We ran r²SCAN+SOC on Te at the Se position in platinum bismuth selenide PtBi₂Se (space group #166) (sublattice concentration 1/7) (remark: doubtful: it includes the strain energy of another functional's geometry) and found that its ΔE_sub is 0.3 eV.
We ran MS-B86bl on Hf₄NbC₂N₃ (space group #107) and found that its near-Fermi-level density of states (DOS, window half-width ≈ 0.4 eV) is 0.289 states/eV per atom.
We ran N12-SX on a neutral vacant Sc site (site 3 of 3) in scandium indium gallium nitride Sc₃In₂GaN₆ (space group #38) (24-site supercell) (remark: doubtful) and found that its cell spin magnetic moment is 3 μB and its max. atomic spin moment ms is 0.509 μB.
We ran hybrid DFT (HSE06) on the strontium lead bromide SrPb₂Br₆ (space group #12) and found that its harmonic average of the effective mass of holes over crystal directions is 1.822 m₀.
When PdNi₂Zn₃ intermetallic (space group #123) is calculated with SevenNet-l3i5 (machine-learned potential), the C44 is 73.12 GPa, the Poisson's ratio (Voigt–Reuss–Hill average) is 0.389, the longitudinal wave velocity of the polycrystalline aggregate is 4.816 km s⁻¹, the polycrystalline shear wave velocity is 2.056 km s⁻¹ and the Debye temperature ΘD from the average sound velocity is 295.0 K.
We ran DFT-PBEsol on Mn4Fe2Pt2PdNi (space group I4mm) and found that its calculated band-gap energy is 0.0 eV.
We ran hybrid DFT (HSE06) on the (100) facet of Rb₂GeClBr₃ (space group #71) (7.8 Å thin film) and found that its E_vac − E_CBM is 2.9 eV.
We ran hybrid DFT (HSE06) on the (100) facet of Si₇C (space group #121) (5.2 Å thin film) and found that its E_vac − E_CBM is 4.1 eV.
We ran TM on Sb substituting for Sn in ZrTi2SnS8 (space group P2/m) (1 in 4) (remark: doubtful: it includes the strain energy of another functional's geometry) and found that its ΔE_sub is 0.7 eV.
When a neutral Ti antisite on the Ta site in potassium titanium tantalum oxide K₃TiTa₂O₉ (space group #164) (30-site supercell) is calculated with AM05, the near-Fermi-level density of states (DOS, window half-width ≈ 0.4 eV) is 0.452 states/eV per atom.
We ran rev-vdW-DF2 on the (112̄0) facet of Ti₃TaC₂N₂ (space group #166) (7.6 Å thin film) (remark: doubtful: it includes the strain energy of another functional's geometry) and found that its surface energy σ is 3.5 J m⁻².
We ran DFT (r2SCAN) on a neutral vacant Nb site (site 2 of 2) in Ta₁₀Nb₃ intermetallic (space group #2) (26-site supercell) and found that its average outward relaxation of the first-neighbor shell around the defect is -0.126 Å and its max. displacement of host atoms is 0.160 Å.
When the titanium tungsten oxide Ti₃W₅O₁₆ (space group #1) is calculated with DFT-PBEsol, the mean atomic volume is 10 Å³/atom.
When the (100) facet of Cs₂IrFCl₅ (space group #107) (3.6 Å thin film) is calculated with hybrid DFT (HSE06), the max. atomic spin moment ms is 0.589 μB.
We ran DFT (r2SCAN) on Bi at the Te position (site 1 of 2) in CdZn₅S₄Te₂ (space group #156) (sublattice concentration 1/8) (remark: doubtful: the moment doesn't fit the electron count, so bands are partly filled on this k-mesh) and found that its calculated occupied-unoccupied gap is 0.000 eV.
We ran DFT (r2SCAN) on Ta at the Mo position (site 3 of 3) in a sheet of tungsten molybdenum selenide W₂Mo₃Se₁₀ (11.1% Ta substitution) and found that its thickness excluding van der Waals radii is 3.346 Å, its mean distance between the dopant and its 6 nearest neighbours is 2.571 Å and its relative change in area per atom is 0.413 %.
When the lead hafnium ruthenium oxide Pb₂HfRuO₆ (space group #87) is calculated with DFT-PBEsol, the magnetic moment is 0.2 μB/atom.
We ran DFT (r2SCAN) on Ti₂NiPd₃Si₂Ge₂ (space group #5) and found that its near-Fermi-level density of states (DOS, window half-width ≈ 0.4 eV) is 0.578 states/eV per atom and its mixing energy relative to TiNi₂SiGe and TiPd₂SiGe in the I4mm structure is 10.11 meV atom⁻¹.
We ran DFT (LDA) on a slab cut parallel to the (010) plane of RuIrCo₃ intermetallic (thickness: approx. 7 Å, indexing: ordered cell, substitution: Rh for outermost Co) (remark: doubtful) and found that its electron work function is 5.3 eV.
We ran DFT-PBEsol on CoNi3Cu3 (space group R3m) and found that its near-Fermi-level density of states (DOS, window half-width ≈ 0.2 eV) is 0.961 states/eV per atom, its spin polarisation of the electronic states near the Fermi level is -63.21 % and its max. atomic spin moment ms is 1.637 μB.
We ran hybrid DFT (HSE06) on a slab cut parallel to the (001) plane of SrCuSn₂ intermetallic (around 9 angstroms thick, outermost tin swapped out for lead) and found that its calculated band-gap energy is 0.0 eV.
We ran HISS on a neutral vacant Fe site in ScFe₄Ga₄Al₄ intermetallic (space group #139) (26-site supercell) and found that its near-Fermi-level density of states (DOS, window half-width ≈ 0.4 eV) is 0.262 states/eV per atom, its spin polarisation of the electronic states near the Fermi level is -21.43 %, its cell spin magnetic moment is 16.34 μB and its max. atomic spin moment ms is 2.709 μB.
We ran DFT-PBEsol on Zr₂CoZn intermetallic (space group #123) and found that its unit cell dimension a is 3.216 Å and its unit-cell parameter c is 6.469 Å.
When the (010) facet of lithium vanadium fluoride LiVF₄ (space group #65) (10.0 Å thin film) is calculated with DFT (r2SCAN), the surface energy σ is 0.2 J m⁻².